Simulation summary

ZnO, S–Li defect pair (S_O–Li_Zn) | HSE06 (remark: Li_Zn–S_O(+5) can rearrange into a lower defect; Li_Zn–S_O(+5) may not be converged; Li_Zn–S_O(+3) has rearranged away from the named sites; Li_Zn–S_O(+3) may not be converged) | transition level above valence band (+5/+3): 0.26 eV | transition level below conduction band (+5/+3): 2.27 eV
YBO2Se [Cmc2_1], missing Y atom (v_Y) | HSE06 | transition level above valence band (+1/-1): 1.13 eV | transition level below conduction band (+1/-1): 2.15 eV | transition level above valence band (-1/-3): 1.45 eV | transition level below conduction band (-1/-3): 1.83 eV
GdVO3 [Pnma] | r2SCAN+U | net magnetic moment: 1.00 μB per atom
Pb0.625V0.375O [P4/nmm], random solid solution | r2SCAN+rVV10 (remark: The cell didn't keep the structure that is given, since its atoms moved up to 1.7 Å from their sites, so its values are those of a distorted form) | mean sizes of spin moments in atomic spheres (V): 1.55 μB
ZnSnP14 [Pnma], self-trapped hole | r2SCAN (remark: no self-trapped carrier was found) | trapping energy: 0.00 eV
LaSn [Cmcm], (010) surface, ending in La over Sn | r2SCAN | outer atoms move out from slab middle (La): -0.12 Å
BeCN2 [I-42d], Al at the Be position (Al_Be), atomic chemical potentials pinned by the products of host decomposition | r2SCAN with HSE06 band edges | formation energy with Fermi level at valence band top (charge +1): -1.32 eV | formation energy with Fermi level at valence band top (charge 0): 3.09 eV | formation energy with Fermi level at valence band top (charge -1): 6.10 eV | formation energy with Fermi level at valence band top (charge -2): 11.88 eV | formation energy with Fermi level at valence band top (charge -3): 16.03 eV
berlinite (AlPO4), F at the O position (F_O), 6c site (0.12, 0.71, 0.27), most favorable growth conditions for this defect | r2SCAN with HSE06 band edges | formation energy with Fermi level in mid gap: 1.80 eV
LaCoSeO6 [P312], (11-22) surface, O termination above 2 O | r2SCAN+U | surface energy: 1.13 J/m²
AlB2-type ZrB2 [P6/mmm], dilute Sr at the Zr position (Sr_Zr) | r2SCAN (remark: with a chemical potential of -3.19 eV for the replaced atom) | heat of solution from its element: 1.71 eV
La2CuS4 [P2_1/c], (0 0 1) surface, S termination above La, from the bulk band edges | HSE06 | electron affinity: 2.04 eV
Ga4SiO8 [C2/m], Mg on Ga's site, site 4i at 0.24 0 0.64 | HSE06 (remark: further charges may be stable) | transition level above valence band (0/-1): 0.74 eV | transition level below conduction band (0/-1): 3.86 eV
LaPd2Ge [Pnma], (010) surface, ending in Pd over LaGe | r2SCAN | surface energy: 1.25 J/m²
SnTe [Pnma], O on Te's site, in the growth that favours it most | r2SCAN+rVV10 with HSE06 band edges | formation energy with Fermi level at valence band top (charge 0): 1.10 eV | formation energy with Fermi level at valence band top (charge -2): 2.64 eV
Sn2O(SO4) [P-42_1c], Cu interstitial defect (Cu_i), in the growth limit that most favours this defect | r2SCAN with HSE06 band edges (remark: further charges may be stable) | formation energy with Fermi level in mid gap: 2.03 eV
NaHSeO4 [P21/c], (011) surface, ending in O over O and O | r2SCAN | filled surface states above valence top: 0.29 eV | tensile surface stress averaged over directions: 0.2 N/m
HgGa4As4Se [R3m], (11-20) surface, HgGa4As4Se termination above HgGa4As4Se, from the bulk band edges | r2SCAN+rVV10 | electron affinity: 4.59 eV
rutile GeO2 [P4_2/mnm], diffusion of O-site F via O vacancies, q=+1 | r2SCAN | migration barrier (in all three dimensions): 3.65 eV | top of the highest hop in which the guest moves: 3.65 eV
K2PdS2 [Immm], (010) surface, ending in S over K2Pd | r2SCAN | outer atoms move out from slab middle (S): -0.17 Å
Ni2.167Co0.833V2O8 [Cmce], random solid solution | r2SCAN+U | formation energy: -1.90 eV per atom
IrGa3 [P4_2/mnm], (1 1 1) surface, a half layer of Ga termination above Ga | r2SCAN | tensile surface stress averaged over directions: 2.4 N/m
Mg2NiRh5B2 [P4/mbm], (2 1 0) surface, Mg termination above Mg and NiRh3 and, on the other side, Rh2B2 termination above Rh | r2SCAN | mean surface energy: 2.08 J/m² | mean tensile surface stress averaged over directions: 1.4 N/m
cubic ZnIn2S4 [Fd-3m], Li at the Zn position (Li_Zn), in the growth limit that most favours this defect | r2SCAN with HSE06 band edges | formation energy with Fermi level at valence band top (charge +3): -0.54 eV | formation energy with Fermi level at valence band top (charge +2): 0.46 eV | formation energy with Fermi level at valence band top (charge +1): 1.31 eV | formation energy with Fermi level at valence band top (charge -1): 1.52 eV
Y1.958Sb0.042O3 [Ia-3], random alloy | r2SCAN (remark: The cell didn't keep the structure that is given, since the atoms of one kind of site moved 0.13 Å together, so its values are those of a distorted form) | formation energy: -3.81 eV per atom
PbTeO3 [P4_1], Pb interstitial (Pb_i) | DD-RSH-CAM | transition level above valence band (+4/+2): 1.60 eV | transition level below conduction band (+4/+2): 2.99 eV | transition level above valence band (+2/0): 3.40 eV | transition level below conduction band (+2/0): 1.19 eV | transition level above valence band (0/-1): 3.96 eV | transition level below conduction band (0/-1): 0.63 eV
paracelsian-type SrGa2Si2O8, Mg at the Ga position (Mg_Ga), at (0.43, 0.07, 0.73) on a 4e lattice site | r2SCAN with HSE06 band edges | zero phonon line (electron capture at charge 0): 3.81 eV | relaxation energy (electron capture at charge 0): 1.37 eV | mean phonon energy (electron capture at charge 0): 74 meV | lower bound on the Huang Rhys factor (electron capture at charge 0): 18.4 | classical barrier to nonradiative capture (electron capture at charge 0): 1.08 eV | emission peak if radiative (electron capture at charge 0): 2.44 eV
NaCl-type MnTe, (1 1 1) surface, a half layer of Mn termination above Te | r2SCAN+rVV10 | moment within spheres of topmost atoms (Mn): 3.87 μB
CsCl-type PdIn, isolated Pt solute atom | r2SCAN (remark: it replaces Pd) | heat of solution at saturation: 0.31 eV | change of volume: 0.7 Å³ per solute atom
Ba3Sc4O9 [R-3m], O vacancy, site 18h at 0.16 0.84 0.78, in the growth that favours it most | r2SCAN with HSE06 band edges (remark: further charges may be stable) | formation energy with Fermi level in mid gap: -1.39 eV
RbBiCr4O14 [P2_1/c], Ba at the Rb position (Ba_Rb), atomic chemical potentials pinned by the products of host decomposition | r2SCAN with HSE06 band edges (remark: further charges may be stable) | formation energy with Fermi level at valence band top (charge +1): -1.63 eV | formation energy with Fermi level at valence band top (charge 0): 0.88 eV
YZnAsO [P4/nmm], (1 0 1) surface, Y termination above ZnO, from the bulk band edges | HSE06 | electron affinity: 1.50 eV
brannerite-type MgV2O6, Mo at the vanadium position (Mo_V) | r2SCAN with HSE06 band edges | unpaired electrons (charge +1): 0.00 | unpaired electrons (charge 0): 1